Q: What does vdW-DF-cx give for the (001) face of CoZr2Ge (P21/m) (20.6 Å thick film)?
A: The work function is 2.57 eV.

Q: What does optB88-vdW give for the (11-20) surface of La3N2S (P-3m1) (9.5 Å film)?
A: The work function is 2.43 eV.

Task: estimate the rev-vdW-DF2 result for the (100) surface of HfZrNb2Si2 (I4mm) (5.7 Å film).
Answer: work function 4.17 eV

Task: estimate the HISS result for a thin (110)-oriented layer of Au8Sb (t ≈ 13 Å, outermost Au atoms replaced with Ag).
Answer: work function 4.15 eV

Task: estimate the PBEsol result for a thin (101)-oriented layer of Ni4Co2Zr (thickness ≈ 11 Å, indices referred to the ordered cell).
Answer: work function 4.96 eV

Q: What does PBEsol give for the (11-20) face of InCuAgAu (P3m1) (8.9 Å thick film)?
A: The work function is 4.35 eV.

Q: What does HSE06 give for the (100) face of SnPd2BaSb (P4/nmm) (4.7 Å thick film)?
A: The work function is 3.67 eV.

Task: estimate the HISS result for the (100) surface of BaMnRhP2 (I-4m2) (5.9 Å film) (remark: doubtful).
Answer: work function 3.44 eV

Experiment gives Co (P63/mmc) a work function of 5.2 eV (single crystal, (0001) face, angle-resolved photoemission).
Q: What does LDA give for the (0001) face of Co (P6/mmm) (4.0 Å thick film)?
A: The work function is 5.25 eV.

Task: estimate the HSE06 result for Sb-site Cd in a sheet of Cu2Sb2S5 (on 1 of 8 sublattice sites) (remark: doubtful).
Answer: work function 6.20 eV

Q: What does TM give for a 2D sheet of CuAgS6 (C2/m) (1-layer)?
A: The work function is 5.03 eV.

Q: What does r2SCAN give for a thin (001)-oriented layer of RuMgO4 (thickness ≈ 10 Å, indices referred to the ordered cell)?
A: The work function is 5.94 eV.

Task: estimate the vdW-DF-cx result for the (001) surface of TaNb2W8 (C2/m) (13.7 Å film).
Answer: work function 3.37 eV

Q: What does r²SCAN+D3(BJ)-ATM give for the (001) face of Ti2HfSb (Cmcm) (7.8 Å thick film)?
A: The work function is 4.01 eV.

Task: estimate the PBEsol result for a thin (110)-oriented layer of PtGe2 (thickness ≈ 11 Å).
Answer: work function 4.76 eV

Q: What does r2SCAN give for the (11-20) face of GaPtCa (P-6m2) (6.4 Å thick film)?
A: The work function is 3.55 eV.

Q: What does HSE06 give for a (110) film of Nb3Au2 (about 10 Å thick, with V for the outermost Nb)?
A: The work function is 4.46 eV.

Task: estimate the LDA result for the (111) surface of Ag3ZnIn8 (Pm-3m) (3.8 Å film).
Answer: work function 4.29 eV

Task: estimate the optB88-vdW result for the (100) face of Ir2TaScCa (I-4m2) (4.3 Å thick film).
Answer: work function 3.45 eV

Task: estimate the LDA result for the (110) face of FeWV2 (Fm-3m) (4.2 Å thick film).
Answer: work function 4.35 eV

Task: estimate the PBEsol result for the (100) face of MoTa4C4 (I4/m) (13.8 Å thick film).
Answer: work function 3.74 eV

Task: estimate the LDA result for the (10-10) surface of Sc2ZrO (P63/mmc) (5.4 Å film).
Answer: work function 3.31 eV

Task: estimate the PBEsol result for a thin (001)-oriented layer of Ti3SiC (~12 Å thick, indexed on the ordered crystal's axes, outermost Ti replaced by Nb).
Answer: work function 4.07 eV

Task: estimate the r²SCAN+SOC result for the (010) surface of Sc5As4Se (Immm) (10.8 Å film).
Answer: work function 3.75 eV